Calculations on Bi on the Si site (BiSi) in Si4Ge3C [P-43m] (sublattice concentration 1/16) with PBEsol (remark: doubtful: it includes the strain energy of another functional's geometry) yield a substitution energy of 1.36 eV.
With PBEsol, we obtain for the WTi3C4 (11-20) surface [R-3m] (slab thickness = 4.6 Å) a mean distance to the nearest neighbour of 2.083 Å, a distance between the film's outermost nuclei of 3.157 Å and a shortest distance between two atoms of 2.031 Å.
Calculations on the ordered FeGe0.5Si0.5 (100) surface [P21] (slab thickness = 13.7 Å) with r2SCAN (remark: doubtful) yield a work function of 4.50 eV.
With EAM (force field), we obtain for L10 AgAu [P4/mmm] a shear modulus (Hill average) of 34.50 GPa, a Young's modulus (Hill average) of 95.48 GPa and an energy of mixing from Ag and Au in the Fm-3m structure of 1.001 meV/atom.
With r2SCAN, we obtain for a neutral vacant Ti site (VTi) in half-Heusler TiCoSb (24 atoms/cell) a net spin moment of the cell of 2 μB and a largest spin moment on one atom of 0.863 μB.
With PBEsol, we obtain for the PtPdGe2 (010) surface [Pmn21] (slab thickness = 17.2 Å) a surface energy of 1.59 J/m2.
With PBEsol, we obtain for the ordered Hg0.6Zn0.4Se0.2Te0.8 (11-20) surface [R3m] (slab thickness = 8.8 Å) a surface energy of 0.15 J/m2.
With PBE, we obtain for a (111) thin film of Fe (about 10 Å thick, with ruthenium in place of the outermost iron) a net moment of 0.91 μB/atom.
With PBEsol, we obtain for a neutral Zn vacancy in ZnTe [P6222] (24-atom cell) a mean outward shift of the defect site's first shell of neighbours of -0.137 Å and a largest shift of a host atom of 0.171 Å.
With PBE, we obtain for the ordered Ga0.6Al0.4P0.8As0.2 (100) surface [Imm2] (slab thickness = 7.9 Å) a surface energy of 0.76 J/m2.
With PBE, we obtain for Nb on the Ti site (NbTi) (site 2 of 2) in ordered Hf0.25Ti0.75O2 [P-4m2] (dopant: Nb, 16.7%) a lattice constant a of 3.883 Å, a lattice constant c of 9.939 Å, a mean distance from the doped site to its 6 nearest neighbours of 1.999 Å and a change in volume per atom of 1.706 %.
With PBEsol, we obtain for B substituting for Sn in alpha-Sn [Fd-3m] (1 in 32) (remark: doubtful) a substitution energy of 1.36 eV.
Calculations on the MoSi2C3 (010) surface [Imm2] (slab thickness = 14.4 Å) with PBE yield a density of states within about 0.2 eV of the Fermi level of 0.383 states/eV per atom.
With LDA, we obtain for the (001) face of altaite (PbTe) (slab thickness = 12.9 Å) an ionization energy of 4.77 eV. When PbTe (Fm-3m) is measured, the ionisation energy is 5 eV (photoemission threshold).
Calculations on CsRbGeF6 [F-43m] with HSE06@PBE yield a computed band gap of 8.25 eV.
Calculations on TiSiO4 [P321] with PET-MAD-S 1.6+D3(BJ) (machine-learned potential) yield a volume of 18.0 Å³/atom.